{"compound": "rutile germanium oxide", "system": "Ru_Ge, in its lowest form at each charge", "method": "DD-r²SCAN", "remark": "the supercell may bias an open shell's anisotropy; not checked against measurements", "lowest principal value of the elastic dipole (positive if it expands the crystal) (charge -1, Fermi level at the valence band top) [eV]": 7.0, "middle principal value of the elastic dipole (positive if it expands the crystal) (charge -1, Fermi level at the valence band top) [eV]": 12.0, "highest principal value of the elastic dipole (positive if it expands the crystal) (charge -1, Fermi level at the valence band top) [eV]": 16.3}
{"compound": "anatase titanium(IV) oxide", "space_group": "I41/amd", "system": "In_i, in the lowest form on its migration path", "method": "HSE06 hybrid DFT", "remark": "not checked against measurements", "lowest principal value of the elastic dipole (positive if it expands the crystal) (charge +3, Fermi level at the valence band top) [eV]": 27.3, "middle principal value of the elastic dipole (positive if it expands the crystal) (charge +3, Fermi level at the valence band top) [eV]": 36.9, "highest principal value of the elastic dipole (positive if it expands the crystal) (charge +3, Fermi level at the valence band top) [eV]": 38.0}
{"compound": "α-aluminium oxide", "system": "V_O, in its lowest form at each charge", "method": "HSE06 hybrid DFT", "remark": "not checked against measurements", "lowest principal value of the elastic dipole (positive if it expands the crystal) (charge 0) [eV]": -3.6, "middle principal value of the elastic dipole (positive if it expands the crystal) (charge 0) [eV]": -1.2, "highest principal value of the elastic dipole (positive if it expands the crystal) (charge 0) [eV]": -0.4}
{"compound": "zinc-blende Si0.5Ge0.5", "system": "C_i, an ordered alloy, in its lowest form at each charge", "method": "r2SCAN meta-GGA", "remark": "not checked against measurements", "lowest principal value of the elastic dipole (positive if it expands the crystal) (charge +1, Fermi level at the valence band top) [eV]": -4.0, "middle principal value of the elastic dipole (positive if it expands the crystal) (charge +1, Fermi level at the valence band top) [eV]": 6.8, "highest principal value of the elastic dipole (positive if it expands the crystal) (charge +1, Fermi level at the valence band top) [eV]": 14.8}
{"compound": "zinc-blende GaAs", "space_group": "F-43m", "system": "Mn on Ga's site, in its lowest form at each charge", "method": "r2SCAN meta-GGA", "lowest principal value of the elastic dipole (positive if it expands the crystal) (charge 0) [eV]": -2.1, "middle principal value of the elastic dipole (positive if it expands the crystal) (charge 0) [eV]": 2.5, "highest principal value of the elastic dipole (positive if it expands the crystal) (charge 0) [eV]": 2.5}
{"compound": "GaN (gallium mononitride)", "system": "W_Ga, in its lowest form at each charge", "method": "HSE06 hybrid DFT", "remark": "not checked against measurements", "lowest principal value of the elastic dipole (positive if it expands the crystal) (charge +3, Fermi level at the valence band top) [eV]": 4.1, "middle principal value of the elastic dipole (positive if it expands the crystal) (charge +3, Fermi level at the valence band top) [eV]": 14.0, "highest principal value of the elastic dipole (positive if it expands the crystal) (charge +3, Fermi level at the valence band top) [eV]": 14.0}
{"compound": "zinc-blende ZnS", "system": "P_i, in the lowest form on its migration path", "method": "HSE06 hybrid DFT", "remark": "a rival form or path lies close; not checked against measurements", "lowest principal value of the elastic dipole (positive if it expands the crystal) (charge -1, Fermi level at the valence band top) [eV]": 5.6, "middle principal value of the elastic dipole (positive if it expands the crystal) (charge -1, Fermi level at the valence band top) [eV]": 6.1, "highest principal value of the elastic dipole (positive if it expands the crystal) (charge -1, Fermi level at the valence band top) [eV]": 20.3}
{"compound": "Ag (metallic silver)", "system": "nearest-neighbor Pd_Ag–V_Ag pair, in the lowest form on its migration path", "method": "GGA-PBEsol", "remark": "a rival form or path lies close; this method missed its lab check", "lowest principal value of the elastic dipole (positive if it expands the crystal) [eV]": -5.9, "middle principal value of the elastic dipole (positive if it expands the crystal) [eV]": -5.8, "highest principal value of the elastic dipole (positive if it expands the crystal) [eV]": -5.8}
{"compound": "Si (elemental silicon)", "system": "Mg_Si, in its lowest form at each charge", "method": "DD-r²SCAN", "lowest principal value of the elastic dipole (positive if it expands the crystal) (charge -1, Fermi level at the valence band top) [eV]": 2.3, "middle principal value of the elastic dipole (positive if it expands the crystal) (charge -1, Fermi level at the valence band top) [eV]": 9.2, "highest principal value of the elastic dipole (positive if it expands the crystal) (charge -1, Fermi level at the valence band top) [eV]": 9.2}
{"compound": "HfZrO4", "space_group": "Pc", "system": "vacancy of O, an ordered alloy, in its lowest form at each charge", "method": "r2SCAN meta-GGA", "remark": "not checked against measurements", "lowest principal value of the elastic dipole (positive if it expands the crystal) (charge 0) [eV]": -4.5, "middle principal value of the elastic dipole (positive if it expands the crystal) (charge 0) [eV]": -2.7, "highest principal value of the elastic dipole (positive if it expands the crystal) (charge 0) [eV]": -0.7}
{"compound": "alpha-titanium", "space_group": "P63/mmc", "system": "nearest-neighbor Al_Ti–V_Ti pair, in the lowest form on its migration path", "method": "RPBE", "remark": "a rival form or path lies close; the same calculation in PBEsol missed its lab check", "lowest principal value of the elastic dipole (positive if it expands the crystal) [eV]": -6.6, "middle principal value of the elastic dipole (positive if it expands the crystal) [eV]": -5.5, "highest principal value of the elastic dipole (positive if it expands the crystal) [eV]": -5.1}
{"compound": "monoclinic hafnium dioxide", "space_group": "P21/c", "system": "Ti_i, in its lowest form at each charge", "method": "HSE06 hybrid DFT", "remark": "not checked against measurements", "lowest principal value of the elastic dipole (positive if it expands the crystal) (charge +4, Fermi level at the valence band top) [eV]": 5.3, "middle principal value of the elastic dipole (positive if it expands the crystal) (charge +4, Fermi level at the valence band top) [eV]": 20.2, "highest principal value of the elastic dipole (positive if it expands the crystal) (charge +4, Fermi level at the valence band top) [eV]": 29.9}
{"compound": "BN (boron nitride)", "space_group": "F-43m", "system": "C_N, in its lowest form at each charge", "method": "r2SCAN meta-GGA", "remark": "not checked against measurements", "lowest principal value of the elastic dipole (positive if it expands the crystal) (charge +1, Fermi level at the valence band top) [eV]": 4.8, "middle principal value of the elastic dipole (positive if it expands the crystal) (charge +1, Fermi level at the valence band top) [eV]": 8.1, "highest principal value of the elastic dipole (positive if it expands the crystal) (charge +1, Fermi level at the valence band top) [eV]": 8.1}
{"compound": "4H-carborundum", "system": "nearest-neighbor N_C–V_Si pair, in its lowest form at each charge", "method": "HSE06 hybrid DFT", "remark": "not checked against measurements", "lowest principal value of the elastic dipole (positive if it expands the crystal) (charge -2, Fermi level at the valence band top) [eV]": -4.6, "middle principal value of the elastic dipole (positive if it expands the crystal) (charge -2, Fermi level at the valence band top) [eV]": 2.9, "highest principal value of the elastic dipole (positive if it expands the crystal) (charge -2, Fermi level at the valence band top) [eV]": 6.8}
{"compound": "hexagonal lanthanum(III) oxide", "space_group": "P-3m1", "system": "nearest-neighbor Zr_La–V_La pair, in the lowest form on its migration path", "method": "HSE06 hybrid DFT", "remark": "a rival form or path lies close; not checked against measurements", "lowest principal value of the elastic dipole (positive if it expands the crystal) (charge -2, Fermi level at the valence band top) [eV]": -4.4, "middle principal value of the elastic dipole (positive if it expands the crystal) (charge -2, Fermi level at the valence band top) [eV]": 1.1, "highest principal value of the elastic dipole (positive if it expands the crystal) (charge -2, Fermi level at the valence band top) [eV]": 3.0}
{"compound": "InP (indium monophosphide)", "system": "Li_In, in its lowest form at each charge", "method": "HSE06 hybrid DFT", "lowest principal value of the elastic dipole (positive if it expands the crystal) (charge -1, Fermi level at the valence band top) [eV]": -5.0, "middle principal value of the elastic dipole (positive if it expands the crystal) (charge -1, Fermi level at the valence band top) [eV]": -0.8, "highest principal value of the elastic dipole (positive if it expands the crystal) (charge -1, Fermi level at the valence band top) [eV]": -0.8}